DFT results

[PBE] ordered Si₀.₂₅Ge₀.₇₅O₂ (C2, monoclinic), -0.8% biaxial strain parallel to (010): longest Si bond length in the first coordination shell = 1.635 Å, perpendicular strain ε⊥ along the (010) normal = 0.363 %
[PBEsol] ordered Ge₀.₁₂₅Si₀.₈₇₅ (Amm2, orthorhombic), under 6 GPa pressure: longest Si bond length in the first coordination shell = 2.343 Å, volumetric strain = -5.664 %
[LDA] ordered PtGe₀.₅Si₀.₅ (Pmc2₁, orthorhombic), +1.5% [010] uniaxial strain: longest Si bond length in the first coordination shell = 2.930 Å, average strain perpendicular to the loading direction = -0.504 %
[PBEsol] CrB-type CaSi (Cmcm), at 8 GPa: longest Si bond length in the first coordination shell = 2.368 Å, volumetric strain = -10.61 %
[PBEsol] Hf6CoNi3Si6 (Cm), +1.5% biaxial strain in the (001) plane: longest Si bond length in the first coordination shell = 2.979 Å, perpendicular strain ε⊥ along the (001) normal = -0.964 %
[PBE] SnSiO4 (C2), +1.5% biaxial strain in the (100) plane: longest Si bond length in the first coordination shell = 1.642 Å, perpendicular strain ε⊥ along the (100) normal = -0.286 %
[PBEsol] TiNiGeSi (Pm, monoclinic), +2% [100] uniaxial strain: longest Si bond length in the first coordination shell = 2.872 Å, average strain perpendicular to the loading direction = -0.734 %
[LDA] ordered Ge₀.₇₅Si₀.₂₅ (C2/m, monoclinic), +1% [001] uniaxial strain: longest Si bond length in the first coordination shell = 2.409 Å, average strain perpendicular to the loading direction = -0.199 %
[PBE] W₂MoSi₆ (C222, orthorhombic): longest Si bond length in the first coordination shell = 2.698 Å
[PBEsol] Ru₂CoNiSi₈ (Cm, monoclinic), +1% [010] uniaxial strain: longest Si bond length in the first coordination shell = 2.834 Å, average strain perpendicular to the loading direction = -0.336 %
[PBE] orthorhombic tridymite (SiO₂) (C222₁, orthorhombic), +1.2% [100] uniaxial strain: longest Si bond length in the first coordination shell = 1.626 Å
[PBEsol] HfTi2NiSi4 (Pm), -0.5% uniaxial strain along [001]: longest Si bond length in the first coordination shell = 2.794 Å, average strain perpendicular to the loading direction = 0.181 %
[r2SCAN] PtPdGeSi (P2₁/m, monoclinic), -0.5% biaxial strain parallel to (100): longest Si bond length in the first coordination shell = 2.585 Å, perpendicular strain ε⊥ along the (100) normal = 0.502 %
[PBE] ordered Zr₀.₃₇₅Ti₀.₆₂₅Si (Pmm2, orthorhombic), under 2 GPa pressure: longest Si bond length in the first coordination shell = 3.231 Å, volumetric strain = -1.683 %
[PBE] PdNiSi₂ (Pmn2₁, orthorhombic), +1% biaxial strain parallel to (100): longest Si bond length in the first coordination shell = 2.715 Å, perpendicular strain ε⊥ along the (100) normal = -1.428 %
[PBEsol] TiSi (Cmmm, orthorhombic), under 7.5 GPa pressure: longest Si bond length in the first coordination shell = 2.741 Å, volumetric strain = -4.660 %
[r2SCAN] ordered Sn₁.₅Ge₀.₅SiN₄ (Pm, monoclinic), under 2 GPa pressure: longest Si bond length in the first coordination shell = 1.824 Å, volumetric strain = -1.497 %
[PBEsol] MnP-type NiSi, +1.6% biaxial strain parallel to (001): longest Si bond length in the first coordination shell = 2.711 Å, perpendicular strain ε⊥ along the (001) normal = -1.733 %
[PBEsol] RuMo₃Si₈ (Cmmm, orthorhombic): longest Si bond length in the first coordination shell = 2.588 Å
[PBE] HfSi2N4 (Cc), -1.2% uniaxial strain along [100]: longest Si bond length in the first coordination shell = 1.919 Å, average strain perpendicular to the loading direction = 0.298 %
[PBEsol] Ni₃PdSi₄ (Pm, monoclinic), +2.4% [010] uniaxial strain: longest Si bond length in the first coordination shell = 2.781 Å, average strain perpendicular to the loading direction = -0.963 %
[r2SCAN] ordered Si₀.₃₇₅Ge₀.₆₂₅ (Cm, monoclinic), +1.5% biaxial strain parallel to (001): longest Si bond length in the first coordination shell = 2.444 Å, perpendicular strain ε⊥ along the (001) normal = -0.835 %
[PBE] Sn₂PbSi (Pmm2, orthorhombic), -0.75% biaxial strain parallel to (001): longest Si bond length in the first coordination shell = 2.745 Å, perpendicular strain ε⊥ along the (001) normal = 0.749 %
[PBEsol] In₂GeSiO₇ (Cm, monoclinic), +2% [010] uniaxial strain: longest Si bond length in the first coordination shell = 1.660 Å, average strain perpendicular to the loading direction = -0.711 %